r²SCAN+rVV10 run on cubic V3Sn (110)/orthorhombic BaTiO3 (010) junction (remark: this method failed a lab check: work of separation) finished: work of separation = 2.43 J/m²